Calculated properties

## NiAl [Pm-3m], free-standing 1.73 nm thick (111) film, 21 atomic layers, both faces Al-terminated
RPBE on rescaled r²SCAN geometries results
remark: not checked against measurements
energy ΔE above the bulk crystal at T = 0 K with Al metal as the reservoir for atoms in excess of stoichiometry: 0.121 eV/atom
excess energy per unit nominal surface area at 0 K with metallic aluminum as the reference for surplus atoms: 1.38 J/m^2

## W [Im-3m], free-standing 0.46 nm thick (111) film, 5 atomic layers
PBEsol on rescaled r²SCAN geometries results
remark: not checked against measurements
excess energy with respect to bulk at 0 K: 1.660 eV/atom
excess energy per unit nominal surface area at 0 K: 3.85 J/m^2

## Al3Sc [Pm-3m], suspended 1.55 nm diameter [110]-oriented nanowire, 64 atoms/cell, cell formula Al48Sc16
PBEsol on rescaled r²SCAN geometries results
remark: not checked against measurements
excess energy with respect to bulk at 0 K: 0.433 eV/atom
excess energy per unit nominal surface area at 0 K: 1.59 J/m^2

## RhSi [Pnma], isolated 0.64 nm thick (001) slab, slab of 8 atomic layers cleaved to leave Si 0.93 Å above the underlying Rh plane on each face
r²SCAN results
remark: not checked against measurements
excess energy with respect to bulk at 0 K: 0.598 eV/atom
excess energy per unit nominal surface area at 0 K: 2.23 J/m^2

## RuAl [Pm-3m], free-standing 1.47 nm diameter [100] nanowire, 38 atoms per repeat, as Al19Ru19
r²SCAN results
remark: not checked against measurements; magnetic here, unlike the bulk, perhaps spuriously
excess energy with respect to bulk at 0 K: 0.601 eV/atom
excess energy per unit nominal surface area at 0 K: 2.66 J/m^2

## Au [Fm-3m], free-standing 0.71 nm thick (111) film, 3 atomic layers
r²SCAN results
remark: not checked against measurements
excess energy with respect to bulk at 0 K: 0.270 eV/atom
excess energy per unit nominal surface area at 0 K: 0.88 J/m^2

## Co [P63/mmc], isolated 1.19 nm thick (0001) slab, 6-layer slab
PBEsol results
remark: not checked against measurements
excess energy with respect to bulk at 0 K: 0.274 eV/atom
excess energy per unit nominal surface area at 0 K: 2.52 J/m^2

## WSi2 [I4/mmm], free-standing 0.48 nm diameter [110] nanowire, 6 atoms per repeat, as W2Si4
RPBE on rescaled r²SCAN geometries results
remark: not checked against measurements; partly reconstructed from the ideal cut; run without spin, though it may be magnetic
excess energy with respect to bulk at 0 K: 1.362 eV/atom
excess energy per unit nominal surface area at 0 K: 1.89 J/m^2

## Ru [P63/mmc], suspended 0.62 nm diameter [2-1-10]-oriented nanowire, 6-atom repeat unit
RPBE on rescaled r²SCAN geometries results
remark: not checked against measurements
excess energy with respect to bulk at 0 K: 1.553 eV/atom
excess energy per unit nominal surface area at 0 K: 2.78 J/m^2

## Ta [Im-3m], isolated 0.7 nm thick (110) slab, 3-layer slab
r²SCAN results
remark: not checked against measurements
excess energy with respect to bulk at 0 K: 0.826 eV/atom
excess energy per unit nominal surface area at 0 K: 2.56 J/m^2

## MoSi2 [I4/mmm], suspended 0.46 nm diameter [100]-oriented nanowire, 4 atoms/cell, cell formula Mo2Si2
r²SCAN results
remark: not checked against measurements; magnetic here, unlike the bulk, perhaps spuriously
energy ΔE above the bulk crystal at T = 0 K with Mo metal as the reservoir for atoms in excess of stoichiometry: 1.821 eV/atom
excess energy per unit nominal surface area at 0 K with metallic molybdenum as the reference for surplus atoms: 2.52 J/m^2

## Os [P63/mmc], free-standing 1.53 nm diameter [2-1-10] nanowire, 36 atoms per repeat
r²SCAN results
remark: not checked against measurements
excess energy with respect to bulk at 0 K: 0.866 eV/atom
excess energy per unit nominal surface area at 0 K: 3.78 J/m^2